DFT results

Calculations on a (0001) slab of VSi2 (about 11 Å thick, with Ti for the outermost V) with PBEsol (remark: doubtful) yield a mean distance to the closest neighbouring atom of 2.498 Å, a distance between the outermost atomic planes of 8.691 Å and a minimum distance d_min from a substitution site to any atom in the rest of the slab of 2.573 Å.
Calculations on a substitutional selenium impurity at the phosphorus site (Se(P)) (4-fold site) in InBP2 [R3m, #160] (1 in 14) with PBE yield a substitution energy of 0.40 eV.
Calculations on a substitutional aluminum impurity at the iron site (Al(Fe)) in FeNiAs4 [R-3m, #166] (1 in 4) with PET-OMat-S (machine-learned potential) yield a substitution energy of 0.37 eV.
Calculations on a free-standing 2D crystal of B2CSe [R3m, #160] (1 layer) with PBE (remark: doubtful: it includes the strain energy of another functional's geometry) yield a formation energy per atom of 0.22 eV atom⁻¹.
Calculations on the (0001) surface of hexagonal diamond Sn [P63/mmc] (7.6 Å film, hydrogen-capped) with vdW-DF-C09 yield a theoretical Eg^dir of 0.206 eV. In the lab, bulk Sn (α, Fd-3m) shows a band gap of 0.0 eV (300 K).
With PBE, we obtain for the (100) surface of W3Ge2Si4 [Fmm2] (4.6 Å film) a D(E) averaged from about 0.2 eV below to about 0.2 eV above EF of 0.623 states/eV per atom.
With AM05, we obtain for a neutral carbon interstitial (C(i)) in WRu3O8 [P2/m, #10] (24-atom cell, from the pure elements) (remark: doubtful: it includes the strain energy of another functional's geometry) a formation energy E_f of 2.96 eV.
With r2SCAN, we obtain for the (001) surface of orthorhombic CaCl2 [Pnnm] (8.2 Å film) a mean distance to the closest neighbouring atom of 2.646 Å, a height difference between the highest and lowest nuclei in the film of 6.540 Å and a shortest interatomic distance d_min of 2.630 Å.
With PBE, we obtain for the (110) surface plane of RuNi [P4/mmm, #123] (12.8 Å film) a mean distance to the closest neighbouring atom of 2.544 Å, a height difference between the highest and lowest nuclei in the film of 10.87 Å and a shortest interatomic distance d_min of 2.503 Å.
Calculations on Hf2ZrTi2N5 [Imm2, #44] with MS2 yield a D(E) averaged from about 0.4 eV below to about 0.4 eV above EF of 0.387 states/eV per atom.
Calculations on the (001) surface plane of TiCu2 [Cmcm, #63] (8.7 Å film) with r2SCAN yield a mean distance to the closest neighbouring atom of 2.548 Å, a height difference between the highest and lowest nuclei in the film of 6.676 Å and a shortest interatomic distance d_min of 2.535 Å.
With PBEsol, we obtain for the (11-20) surface plane of PtSeTe [P3m1, #156] (7.9 Å film) a D(E) averaged from about 0.2 eV below to about 0.2 eV above EF of 0.667 states/eV per atom.
With optB86b-vdW, we obtain for a neutral missing sulfur atom (v(S)) (site 8 of 8) in HfSn3S8 [Cm, #8] (24-atom cell, from the pure elements) (remark: doubtful: it includes the strain energy of another functional's geometry) a formation energy E_f of 1.70 eV.
With HSE06, we obtain for the (001) surface plane of B1 PbS (8.9 Å film) a theoretical Eg^dir of 1.440 eV. In experiments on bulk PbS (rocksalt, Fm-3m), the smallest direct gap is 0.41 eV (300 K).
Calculations on Pd [I4/mmm, #139] (under +1% of biaxial strain in the (001) plane) with PBEsol (remark: doubtful) yield a D(E) averaged from about 0.4 eV below to about 0.4 eV above EF of 1.597 states/eV per atom.
Calculations on neutral antisite nitrogen on the selenium sublattice (N(Se)) in ZnN2H4Se [P2_1, #4] (32-atom cell, from the pure elements) with MACE-MPA-0+D3(BJ) (machine-learned potential) yield a formation energy E_f of 2.49 eV.
With PBEsol, we obtain for the (111) surface plane of Nb [Im-3m, #229] (10.5 Å film) (remark: doubtful: it includes the strain energy of another functional's geometry) a specific surface energy of 2.63 J/m². In experiments on Nb (Im-3m), the mean surface energy is 2.1 J/m² (high temperature, printed temperature unit doubtful).
Calculations on a free-standing 2D crystal of BiSbSe2Te [R3m, #160] (1 layer) with RPBE+D3 yield a me* of 0.10 m_e.
With PBE, we obtain for the (001) surface plane of rock-salt NiO (4.2 Å film) (remark: not the ground state) a specific surface energy of 0.55 J/m².
Calculations on GeSb2SeTe3 [R3m] with rev-vdW-DF2 yield a lattice parameter a of 4.225 Å, a c-axis lattice parameter of 40.41 Å, a calculated density of 6.204 g/cm³, a mean distance to the closest neighbouring atom of 2.936 Å and a mean interlayer spacing ⟨d⟩ of 13.47 Å.
Calculations on the (11-20) surface plane of GaAl2P3 [P3m1, #156] (7.8 Å film) with HSE06@PBE yield a theoretical E_gap of 2.10 eV.
Calculations on ordered AgBr0.75Cl0.25 [Pm-3m, #221] with PBE yield a max. Γ phonon freq. (computed cell) of 126.7 cm⁻¹ and a mixing energy relative to AgBr and AgCl in the Fm-3m structure of 3.179 meV per atom.
With optB88-vdW, we obtain for Sn3SiGe2O12 [P2] (remark: doubtful: it includes the strain energy of another functional's geometry) a mixing energy relative to SnSiO4 and SnGeO4 in the P2 structure of 5.216 meV per atom.
With LDA, we obtain for a substitutional tantalum impurity at the hafnium site (Ta(Hf)) in ordered Hf0.25Ti0.75 [P4/mmm, #123] (1 in 8) (remark: doubtful: it includes the strain energy of another functional's geometry) a substitution energy of 0.09 eV.